We ran ωB97M-V//ωB97X-D3(BJ) on the gas-phase addition of HCl to WOCl$_{4}$ to form W(OH)Cl$_{5}$ (remark: not checked against measurements) and found that its molar reaction enthalpy Δ$_{r}$H at T = 298 K is 41.5 kJ mol⁻¹, its ΔG$_{rxn}$ (100 °C, 1 bar) is 90.8 kJ mol⁻¹, its ΔG$_{rxn}$ (200 °C, 1 bar) is 104.2 kJ mol⁻¹, its ΔG$_{rxn}$ (300 °C, 1 bar) is 117.4 kJ mol⁻¹ and its ΔG$_{rxn}$ (400 °C, 1 bar) is 130.5 kJ mol⁻¹. We ran r2SCAN+rVV10//PBE0-D3(BJ) on the gas-phase reaction MoOCl4 → MoCl4 + O (remark: not checked against measurements) and found that its enthalpy change for the reaction at 298 K is 491.7 kJ mol⁻¹. We ran PBE0-D3(BJ) on the gas-phase reaction Al(CH3O)I2 → AlHI2 + HCHO (remark: not checked against measurements) and found that its enthalpy change for the reaction at 298 K is 220.3 kJ mol⁻¹ and its Δ$_{r}$S(298 K, 1 bar) is 146 J/(mol K). When the gas-phase reaction RuCp2 + Si(NH2)4 → Ru(NH2)Cp + Si(NH2)3(cyclo[CHCHCHCHCH]) (second reactant: a molecular model of an amino group; surface modeled: silicon nitride) is calculated with PBE0-D3(BJ)//ωB97X-D3(BJ) (remark: not checked against measurements), the molar reaction enthalpy Δ$_{r}$H at T = 298 K is 340.3 kJ mol⁻¹. When the gas-phase reaction PH2(tBu) → PH3 + Me2C=CH2 is calculated with r2SCAN-D4//PBE0-D3(BJ) (remark: not checked against measurements), the ΔH(298 K) of reaction is 82.9 kJ mol⁻¹. When the gas-phase reaction Al(CH3CH(CH3)O)(C2H5)2 → Al(CH3CH(CH3)O)(C2H5)(CH2) + CH3 is calculated with rev-vdW-DF2//PBE0-D3(BJ) (remark: not checked against measurements), the enthalpy change for the reaction at 298 K is 341.5 kJ mol⁻¹. When the gas-phase reaction BHBr2 → BBr2 + H is calculated with CCSD(T)//PBE0-D3(BJ) (remark: not checked against measurements), the enthalpy change for the reaction at 298 K is 432.2 kJ mol⁻¹. We ran ωB97M-V//PBE0-D3(BJ) on the gas-phase reaction Mg(acac)2 + H2O → Mg(OH)(acac) + Hacac (acac: acetylacetonato) (remark: not checked against measurements) and found that its ΔH(298 K) of reaction is 139.3 kJ mol⁻¹, its G(products) − G(reactants) at 298 K and 1 bar is 120 kJ mol⁻¹, its G(products) − G(reactants) at 500 K and 1 bar is 105 kJ mol⁻¹ and its G(products) − G(reactants) at 700 K and 1 bar is 90 kJ mol⁻¹.